DFT results

We ran DFT (r2SCAN) on TaYbBa2O6 (space group Fm-3m) and found that its E_f is -3.38 eV atom⁻¹. When InCu2F6 (space group Pnnm) is calculated with DFT (r2SCAN), the E_f is -2.08 eV atom⁻¹. We ran r²SCAN+rVV10 on InSbSe (space group Cm) and found that its E_f is -0.41 eV atom⁻¹. When Cr4InS8 (space group F-43m) is calculated with DFT (r2SCAN), the E_f is -0.93 eV atom⁻¹. We ran DFT (r2SCAN) on GaRhTiMg (space group F-43m) and found that its E_f is -0.56 eV atom⁻¹. When SCBO (SrCu2(BO3)2) (space group I4/mcm) is calculated with DFT (r2SCAN), the E_f is -2.10 eV atom⁻¹. We ran DFT (r2SCAN) on HgAg2GeS4 (space group I-42m) and found that its E_f is -0.29 eV atom⁻¹. We ran r²SCAN+rVV10 on Bi4SeS2 (space group R-3m) and found that its E_f is -0.28 eV atom⁻¹.